Computed values

Crystal, Symmetry, Theory, Result
TlZn4As3, "R-3m, No. 166", HSE, calculated band gap 0.00 eV
La2O5C, "C2, No. 5", r2SCAN+rVV10, crystallographic density D_x 5.44 g/cm^3; cohesive energy 6.85 eV per atom
VZrF6, "Fm-3m, No. 225", constrained RPA (on PBEsol's bands without spin), "on-site Coulomb repulsion U in the frontier d bands from constrained RPA 4.5 eV; J_H (cRPA, frontier d bands) 0.44 eV; U/W (cRPA, frontier d bands) 9.55; energy cost of moving an electron between two ions divided by the hopping broadening of its orbitals 10.65"
Ta2CaO6, "P4/mmm, No. 123", HSE, calculated E_g^dir 4.28 eV